Crystal  Symmetry  Case  Functional  Calculated band gap [eV]
(100) monoclinic Nb$_3$Ni$_5$Sb$_5$ surface  #5  t$_{film}$ = 9.2 Å  HSE06  0.00
(100) orthorhombic Cd$_2$Zn$_3$S$_4$Se surface  #44  t$_{film}$ = 7.9 Å  HISS  3.32
ZrAgAl  P-6m2  (11-20) surface, 6.7 Å film  HSE06  0.00
(10-10) hexagonal Mg$_2$Cu$_3$P surface  #194  t$_{film}$ = 12.9 Å  HISS  0.00